At the r2SCAN+rVV10 level, a 5-atom Ru cluster adsorbed on Si(111) whose top Si atoms each carry one CH₃ (most stable configuration found, no reaction with the surface) (remark: this method missed its lab check) shows an energy per atom above the bulk-metal reference of 3.48 eV and an E_b = (E_slab + n E_atom − E_cluster/slab)/n of 3.19 eV.